Rb5O2F [Cmcm] was studied in DFT (r2SCAN), where its density equals 3.11 g cm⁻³, its energy relative to competing phases equals 56 meV/atom and its cohesive energy per atom equals 2.74 eV atom⁻¹.
a (013)-oriented CuZrGe surface [Pnma] was studied in DFT (r2SCAN), where its surface formation energy equals 1.79 J m-2.
Within r2SCAN+rVV10, a (110)-oriented ZnMg2SeS2 surface [Cmc2_1] (atoms: as cut, against: water) is found to have an ionization energy (IE) calculated with a semilocal XC functional of 5.76 eV, an electron affinity (semilocal DFT) of 2.40 eV, a driving force for photocatalytic hydrogen evolution at pH 7 (semilocal DFT) of 1.63 eV, a VBM depth below the O₂/H₂O level at pH 7 (semi-local functional) of 0.51 eV and a minimum band-edge margin for straddling the water redox potentials at neutral pH at the semi-local level of 0.51 eV.
Within RPA, on RPBE's structures, the (103) surface of TlPb2Se3 [Immm] (sites: 1) (remark: relaxed again to a volume 10% larger than its try's) is found to have an E_ads(O) from the RPA of 2.08 eV.
A neutral O vacancy in Nb4Ti3Ba2O18 [P2_1/c] (under oxygen-rich conditions) was studied in r2SCAN+U, where its defect formation energy equals 5.61 eV.
Within r2SCAN+rVV10, Pt2TlSe3 [P-3m1] is found to have a density of 9.95 g cm⁻³, an energy relative to competing phases of -63 meV/atom and a cohesive energy per atom of 4.25 eV atom⁻¹.
Within r2SCAN+rVV10, AgNa2P [Cmcm] is found to have a density of 3.64 g cm⁻³, an energy relative to competing phases of -48 meV/atom and a cohesive energy per atom of 2.66 eV atom⁻¹.
Within DFT (r2SCAN), a (100)-oriented Co2Sc5 surface [C2/c] (spin polarisation off) is found to have a workfunction of 2.81 eV.
Cu4SiP8 [I4_1/a] was studied in DFT (r2SCAN), where its density equals 4.16 g cm⁻³, its energy relative to competing phases equals 8 meV/atom and its cohesive energy per atom equals 3.82 eV atom⁻¹.
Within DFT (r2SCAN), a (211)-oriented Au3Mg2 surface [I4/mmm] is found to have a surface formation energy of 1.02 J m-2.
PtMgSi [Pnma] (compare: mixture) was studied in RPBE against the same mixture relaxed again, where its ΔE_RPBE vs. competing-phase mixture equals 7 meV/atom.
CdMgGe [P-62m] was studied in DFT (r2SCAN), where its volume per atom equals 20.6 Å^3/atom.
CoRa4O6 [R-3c] was studied in DFT (r2SCAN), where its density equals 8.78 g cm⁻³ and its cohesive energy per atom equals 4.68 eV atom⁻¹.
Within B3LYP, LiCu15Al16Se24S8 [P1] is found to have a ΔE_f of -0.99 eV atom⁻¹.
Within DFT (r2SCAN), Cd2KGe2 [I4/mmm] is found to have a theoretical bandgap energy of 0.00 eV.
Within DFT (r2SCAN), a (100)-oriented PdNb3 surface [Pm-3n] is found to have a surface formation energy of 2.46 J m-2.